Calculated properties

| crystal | space group | case | method | remark | result |
|---|---|---|---|---|---|
| Sr$_2$NbO$_4$ | I4/mmm, no. 139 | (100) surface plane, 10.0 Å thick film | TASK | - | density of states within about 0.2 eV of the Fermi level 0.286 states/eV per atom |
| NdTe$_3$ | Cmcm, no. 63 | 2D slab, 1-layer slab | LDA+U | doubtful | density of states within about 0.2 eV of the Fermi level 0.276 states/eV per atom |
| Bi$_2$CuO$_4$ | I4/mmm, no. 139 | (100) surface plane, 9.8 Å thick film | DFT (PBEsol) | - | density of states within about 0.2 eV of the Fermi level 0.316 states/eV per atom |
| CaRh$_2$GeP | I4mm, no. 107 | (100) surface plane, 6.0 Å thick film | MS0 | doubtful | density of states within about 0.2 eV of the Fermi level 0.454 states/eV per atom |
| Nb$_8$Mo | - | film with its surfaces parallel to the (110) planes, ~14 Å thick, outermost Nb replaced by Ta | DFT (PBEsol) | - | density of states within about 0.2 eV of the Fermi level 1.340 states/eV per atom |
| InSn$_2$ | I4/mmm, no. 139 | (001) surface plane, 22.1 Å thick film | r2SCAN+rVV10+SOC | - | density of states within about 0.2 eV of the Fermi level 0.503 states/eV per atom |
| Tm$_2$Ni$_2$Al | Immm, no. 71 | - | HSE06 hybrid DFT | - | density of states within about 0.2 eV of the Fermi level 0.464 states/eV per atom; spin polarisation near the Fermi level 0.69 %; largest spin moment on one atom 2.000 μB |
| IrCoGa$_2$ | P4/mmm, no. 123 | (110) surface plane, 4.2 Å thick film | HSE06 hybrid DFT | - | density of states within about 0.2 eV of the Fermi level 0.349 states/eV per atom; spin polarisation near the Fermi level -16.84 %; largest spin moment on one atom 1.781 μB |
| Ti2WNi | P4/mmm | (110) surface, 10.9 Å film | DFT (PBEsol) | - | density of states within about 0.2 eV of the Fermi level 1.174 states/eV per atom |
| AuCu$_2$Zn | - | film with its surfaces parallel to the (100) planes, ~8 Å thick, outermost Au replaced by Hg | HSE06 hybrid DFT | doubtful | density of states within about 0.2 eV of the Fermi level 0.210 states/eV per atom |
| Mg$_3$La$_4$Sc | P4/mmm, no. 123 | (110) surface plane, 11.0 Å thick film | r2SCAN meta-GGA | - | density of states within about 0.2 eV of the Fermi level 1.193 states/eV per atom |
| TaH$_2$ | - | film with its surfaces parallel to the (111) planes, ~10 Å thick, outermost H replaced by N | DFT (PBEsol) | - | density of states within about 0.2 eV of the Fermi level 0.436 states/eV per atom |
| Mg$_3$TiRh$_4$ | R$\bar{3}$m, no. 166 | (10$\bar{1}$0) surface plane, 5.0 Å thick film | DFT (PBEsol) | - | density of states within about 0.2 eV of the Fermi level 0.560 states/eV per atom |
| La$_2$Pd$_6$P | R$\bar{3}$m, no. 166 | - | optB88-vdW | - | density of states within about 0.2 eV of the Fermi level 0.550 states/eV per atom |
| HgBi$_2$ | P$\bar{3}$m1, no. 164 | (10$\bar{1}$0) surface plane, 11.7 Å thick film | r2SCAN+D3(BJ)+SOC | - | density of states within about 0.2 eV of the Fermi level 0.423 states/eV per atom |
| HfZrCSb | P$\bar{3}$m1, no. 164 | (11$\bar{2}$0) surface plane, 8.5 Å thick film | HSE06 hybrid DFT | - | density of states within about 0.2 eV of the Fermi level 0.296 states/eV per atom |
| Sc$_2$PdSi$_2$ | - | film with its surfaces parallel to the (100) planes, thickness t ≈ 13 Å (ordered-cell indices), Lu substitution at the outermost Sc sites | MS1 | - | density of states within about 0.2 eV of the Fermi level 0.538 states/eV per atom |
| Sc$_6$SiSe$_3$S$_2$ | C2/m, no. 12 | (010) surface plane, 5.6 Å thick film | r2SCAN meta-GGA | - | density of states within about 0.2 eV of the Fermi level 0.417 states/eV per atom |
| PtCu$_3$ | Pm$\bar{3}$m, no. 221 | (311) surface plane, 4.4 Å thick film | r2SCAN meta-GGA | - | density of states within about 0.2 eV of the Fermi level 0.384 states/eV per atom |
| ZrTiSi$_4$ | P$\bar{1}$, no. 2 | (010) surface plane, 5.0 Å thick film | DFT (PBEsol) | - | density of states within about 0.2 eV of the Fermi level 0.460 states/eV per atom |
| ScHfRhZn | P4mm, no. 99 | (110) surface plane, 4.6 Å thick film | DFT-LDA | - | density of states within about 0.2 eV of the Fermi level 0.963 states/eV per atom |
| Ta3NbP4 | Imm2 | (100) surface, 4.9 Å film | HSEsol | - | density of states within about 0.2 eV of the Fermi level 0.603 states/eV per atom |
| ZrIrP | P$\bar{6}$2m, no. 189 | (10$\bar{1}$0) surface plane, 22.1 Å thick film | r2SCAN+SOC | - | density of states within about 0.2 eV of the Fermi level 0.492 states/eV per atom |
| MgScHf | P4/nmm, no. 129 | - | DFT (PBEsol) | - | density of states within about 0.2 eV of the Fermi level 0.868 states/eV per atom; shear modulus (Hill average) 38.03 GPa; Young's modulus (Hill average) 94.89 GPa; elastic constant C11 125.5 GPa; elastic constant C12 21.86 GPa; elastic constant C13 45.60 GPa |
| AuSnBi$_2$ | Pmmn, no. 59 | (100) surface plane, 3.9 Å thick film | HSE06 hybrid DFT | doubtful | density of states within about 0.2 eV of the Fermi level 0.398 states/eV per atom |
| Pt$_2$Pd$_8$Sn | C2/m, no. 12 | (001) surface plane, 11.9 Å thick film | DFT (PBEsol) | - | density of states within about 0.2 eV of the Fermi level 1.421 states/eV per atom |
| Zr3Ru2Si4 | C2/m | (010) surface, 6.0 Å film | DFT (PBEsol) | - | density of states within about 0.2 eV of the Fermi level 0.800 states/eV per atom |
| Au$_3$Sn$_2$ | Fdd2, no. 43 | (010) surface plane, 3.5 Å thick film | DFT (PBEsol) | - | density of states within about 0.2 eV of the Fermi level 0.531 states/eV per atom |
| IrRh$_2$Pt | R$\bar{3}$m, no. 166 | (10$\bar{1}$0) surface plane, 7.8 Å thick film | r2SCAN meta-GGA | - | density of states within about 0.2 eV of the Fermi level 1.527 states/eV per atom |
| TaPd$_2$Zn | P4/mmm, no. 123 | - | r2SCAN+SOC | - | density of states within about 0.2 eV of the Fermi level 0.462 states/eV per atom; mean Fermi velocity 5.455 10⁵ m/s |
| Nb$_4$AlGeC$_2$ | P$\bar{6}$m2, no. 187 | (11$\bar{2}$0) surface plane, 6.3 Å thick film | r2SCAN meta-GGA | doubtful | density of states within about 0.2 eV of the Fermi level 0.494 states/eV per atom |
| Hf$_2$Ni$_2$Au | P4/mbm, no. 127 | - | HSE06 hybrid DFT | - | density of states within about 0.2 eV of the Fermi level 0.293 states/eV per atom |